compound  symmetry  case  functional  remark  result
Cu2HgSiTe2S2  #42  -  AM05  doubtful: it includes the strain energy of another functional's geometry  alloy formation enthalpy from the I-42m parent compounds Cu2HgSiTe4 and Cu2HgSiS4 50.01 meV/atom
Nb2Co12P7  #174  neutral P vacancy defect (Vac_P) (next to 7 Co and 2 Nb), pure-element reservoirs, 42-atom supercell  r²SCAN  doubtful: it includes the strain energy of another functional's geometry  energy of formation 3.50 eV
NbPt  -  film, in (100) orientation,, ~9 Å thick, outermost Nb replaced by Ta  optB88-vdW  -  N(E) within ~0.2 eV of EF 1.041 states/eV per atom
AlVO4 (aluminium orthovanadate)  #12  (001) surface, film thickness 6.0 Å  r²SCAN  -  mean nearest-neighbor separation 1.768 Å; film thickness measured between the outermost atomic centers 4.473 Å; minimum atomic pair distance r_min 1.654 Å
AgCuIn2Se4(100) surface  #121  film thickness 14.8 Å  PET-OMAD-S (machine-learned potential)  -  γ_surf 0.77 J m-2
NaVO2F2  #4  K incorporated on the Na sublattice (K_Na), 1 out of 4  HSE06  -  calculated widest band gap in the vicinity of the Fermi level 3.973 eV; calculated highest occupied to lowest unoccupied eigenvalue gap 3.973 eV
CsVCl6(010) surface  #12  film thickness 17.2 Å  HSE06  -  γ_surf 0.03 J m-2
Cu2HgSnSeS3  #8  -  HSE06  -  average volume per atom 22.4 A^3/atom
Ba2Pt3Zn6(10-10) surface  #189  film thickness 13.5 Å  r²SCAN  -  work function 2.76 eV
Fe2P-type dipalladium silicide  -  Al incorporated on the Pd sublattice (Al_Pd) (11-fold site), 2.78% Al substitution  r²SCAN  -  a 6.516 Å; lattice constant c 3.455 Å; avg. dopant–NN distance (11 neighbors) 2.737 Å; volume change per atom 0.206 %
Sc4PdCu2Ga  #166  neutral Cu vacancy defect (Vac_Cu), 32-atom supercell  r²SCAN  -  average outward breathing displacement of the defect's nearest neighbours -0.008 Å; largest atomic shift in the host crystal 0.140 Å
Cd4ZnS3Se2  Cm  (010) surface, 6.2 Å film  r²SCAN  -  EA 3.89 eV